- Ta<sub>2</sub>WSe<sub>4</sub>Te<sub>2</sub> (space group P3m1, trigonal), As<sub>Se</sub> defect (site 2 of 4), substituted fraction x = 1/16: r2SCAN+rVV10 substitution energy 1.70 eV
- TaNi<sub>2</sub>Al<sub>5</sub> (space group I4/mmm, tetragonal), W<sub>Ta</sub> defect, substituted fraction x = 1/5: GGA-PBEsol substitution energy 1.10 eV
- Cd<sub>3</sub>HgS<sub>3</sub>Se (space group Cm, monoclinic), Au<sub>Hg</sub> defect, substituted fraction x = 1/4: GGA-PBEsol substitution energy 1.26 eV
- MgH<sub>4</sub>O<sub>2</sub>I<sub>2</sub> (space group C2/m, monoclinic), Se<sub>I</sub> defect, substituted fraction x = 1/6: GGA-PBEsol substitution energy 2.29 eV
- 2H-BaNiO3, Cd_Ni, 1 in 6: HSE06 hybrid DFT substitution energy 4.13 eV
- A15 Nb<sub>3</sub>Ir, Al<sub>Nb</sub> defect, substituted fraction x = 1/24: r2SCAN meta-GGA substitution energy -0.17 eV
- MgIrGe (space group P-62m, hexagonal), In<sub>Ge</sub> defect (next to 3 Ir and 6 Mg), substituted fraction x = 1/9: DFT-LDA (remark: doubtful: it includes the strain energy of another functional's geometry) substitution energy 1.16 eV
- ZnGa<sub>2</sub>SnN<sub>4</sub> (space group Pmm2, orthorhombic), vanadium substitutional on tin, substituted fraction x = 1/4: HSE06 hybrid DFT (remark: doubtful: it includes the strain energy of another functional's geometry) substitution energy -2.46 eV
- AgAlTe<sub>2</sub> (space group I-42d, tetragonal), vanadium substitutional on aluminum, substituted fraction x = 1/8: GGA-PBEsol substitution energy 1.42 eV
- InGa<sub>3</sub>PAs<sub>3</sub> (space group P1, triclinic), Pb<sub>Ga</sub> defect (next to 3 As and 1 P), substituted fraction x = 1/12: HSE06 hybrid DFT (remark: doubtful) substitution energy 2.00 eV
- PdCu4In (space group F-43m), Mg substituting for In, 1 in 4: PET-MAD-S 1.6 (machine-learned potential) substitution energy -0.46 eV
- EuCoGe3 (space group I4mm), Sb substituting for Ge (6-fold site), 1 in 15: GGA-PBEsol substitution energy 0.32 eV
- Ca<sub>2</sub>Ni<sub>4</sub>ZnP<sub>3</sub> (space group C222, orthorhombic), S<sub>P</sub> defect (5-fold site), substituted fraction x = 1/9: r2SCAN meta-GGA substitution energy -0.04 eV
- Sr<sub>3</sub>Sn<sub>2</sub>O<sub>7</sub> (space group Cmcm, orthorhombic), Br<sub>O</sub> defect (site 1 of 4), substituted fraction x = 1/28: r2SCAN meta-GGA substitution energy 5.14 eV
- Ba5V5O14 (space group P-3m1), Ca substituting for Ba (9-fold site), 1 in 5: GGA-PBEsol (remark: doubtful) substitution energy 0.59 eV
- ZrI2Cl (space group Ama2), Hf substituting for Zr, 1 in 8: MS-PBEl (remark: doubtful: it includes the strain energy of another functional's geometry) substitution energy 0.40 eV
- CaYAuSeTe<sub>2</sub> (space group Cmcm, orthorhombic), Hg<sub>Au</sub> defect, substituted fraction x = 1/6: PET-OMat-S (machine-learned potential) substitution energy 0.88 eV
- Ge<sub>2</sub>Si<sub>3</sub> (space group I-4m2, tetragonal), Sn<sub>Si</sub> defect (site 2 of 3), substituted fraction x = 1/18: r2SCAN+rVV10 (remark: doubtful: it includes the strain energy of another functional's geometry) substitution energy 0.48 eV
- Ta<sub>2</sub>WMo (space group Fm-3m, cubic), Mn<sub>Mo</sub> defect, substituted fraction x = 1/8: GGA-PBEsol substitution energy 0.15 eV
- ScCoAl<sub>5</sub> (space group P4/mmm, tetragonal), Au<sub>Co</sub> defect, substituted fraction x = 1/4: GGA-PBEsol substitution energy 0.76 eV
- Nb3V2C2N3 (space group P3m1), Ta substituting for Nb (site 1 of 3), 1 in 12: HSE06 hybrid DFT substitution energy -0.04 eV
- α-AgGaO2 (space group R-3m), Li substituting for Ag, 1 in 7: GGA-PBEsol substitution energy -2.08 eV
- In<sub>2</sub>Ga<sub>2</sub>S<sub>3</sub>Te (space group P3m1, trigonal), I<sub>S</sub> defect (site 1 of 3), substituted fraction x = 1/12: r2SCAN+D3(BJ) (remark: doubtful) substitution energy 1.43 eV
- delafossite CuInO2 (space group R-3m), Mn substituting for Cu, 1 in 7: r2SCAN meta-GGA substitution energy -0.62 eV